* YCu4As2 (space group P42/mnm), (100) surface, 11.0 Å film: DFT (PBEsol) surface energy per unit area 1.2 J/m^2
* tantalum niobium nitride Ta7NbN6 (space group C2/m): TM electronic DOS in a window of about ±0.4 eV centered on the Fermi energy 0.339 states/eV per atom
* Zr3Ti3SiAs2 (space group P-62m): MACE-MPA-0 (machine-learned potential) formation enthalpy -0.9 eV atom⁻¹
* AuAsTe (space group C2/m), (100) surface, 22.9 Å film: TM workfunction 4.4 eV
* Hf5S2Se6Te2 (space group P3m1), P at the Te position (site 1 of 2), sublattice concentration 1/6: r²SCAN+D3(BJ) electronic DOS in a window of about ±0.4 eV centered on the Fermi energy 0.122 states/eV per atom
* Ca2Cu2Ga intermetallic (space group C2/c), (010) face, film thickness 11.1 Å: r²SCAN+D3(BJ) workfunction 3.1 eV
* Y3Zn4Al7 intermetallic (space group P-1), neutral Zn vacancy (9-fold site), calculated in a cell of 28 atoms: r2SCAN meta-GGA electronic DOS in a window of about ±0.4 eV centered on the Fermi energy 0.372 states/eV per atom
* magnesium platinum palladium antimonide MgPt4PdSb (space group P4/mmm), neutral Pd-on-Sb antisite defect, calculated in a cell of 28 atoms: r2SCAN meta-GGA electronic DOS in a window of about ±0.4 eV centered on the Fermi energy 0.641 states/eV per atom
* scandium zinc silicide Sc2Zn3Si (space group Fmmm), neutral Si vacancy, calculated in a cell of 36 atoms: DFT (PBEsol) electronic DOS in a window of about ±0.4 eV centered on the Fermi energy 0.582 states/eV per atom
* As2BeMgP2Si2 (space group C2): optB86b-vdW m_e* 0.39 m_e
* calcium vanadium oxide CaV2O6 (space group C2/m), Re at the vanadium position, 16.7% Re-doped: r2SCAN meta-GGA lattice constant a 10.28 angstrom, cell parameter along the b axis 3.702 angstrom, c 7.083 angstrom, average distance from the dopant site to its 5 nearest neighbors 1.853 angstrom, volume change per atom 2.656 %
* Ge2MoSi4Ti2, film, in (001) orientation,, thickness ≈ 13 Å, indices referred to the ordered cell, Sn substituted for the outermost Si: HSE06 hybrid DFT net magnetization 0.2 μB/atom
* AsBBaIr2 (space group I4mm): r2SCAN meta-GGA lattice constant a 3.994 angstrom, c 12.17 angstrom, calculated density 10.40 g/cm³, average distance from each atom to its closest neighbor 2.437 angstrom, shortest interatomic contact 2.135 angstrom
* Sn2Ge3 (space group Cm): HSE06 hybrid DFT electronic DOS in a window of about ±0.4 eV centered on the Fermi energy 0.034 states/eV per atom
* Nb5V intermetallic (space group C2/m): HISS+SOC electronic DOS in a window of about ±0.2 eV centered on the Fermi energy 1.252 states/eV per atom
* RhIn5 intermetallic (space group Pmma), Pb at the In position (site 2 of 4), sublattice concentration 1/20: r2SCAN meta-GGA substitution energy E_sub 0.1 eV
* HfSTe (space group P3m1), 2D sheet, 2-layer stack: rVV10 workfunction 4.7 eV
* ScAlN2 (space group Pm), P substituting for N (site 3 of 6), 1 in 12: r2SCAN meta-GGA substitution energy E_sub 4.5 eV
* Sr2Cu2ZnO2S2 (space group I4/mmm), (100) surface, 7.9 Å film: r2SCAN meta-GGA surface energy per unit area 0.9 J/m^2
* Ga8S4Se3Te (space group Pm): rVV10 computed widest gap in the density of states around E_F 0.489 eV, computed energy separation between the highest filled and lowest empty states 0.489 eV
* Mg4Sc5Al intermetallic (space group P4/mmm), (110) face, film thickness 5.0 Å: HISS (remark: doubtful: it includes the strain energy of another functional's geometry) surface energy per unit area 1.2 J/m^2
* Ge2O6Zr (10-11) (space group P-31m), film thickness 12.4 Å: DFT (PBEsol) conduction band minimum below the vacuum level 3.9 eV
* V5Se2S2 (space group C2/m): HSE06 hybrid DFT electronic DOS in a window of about ±0.4 eV centered on the Fermi energy 0.443 states/eV per atom
* Cs4Se2Te3S (space group P1): HSE06 hybrid DFT energy relative to the composition-weighted average of Cs2SeS2 and Cs2SeTe2 in their Cmc21 forms 10.72 meV atom⁻¹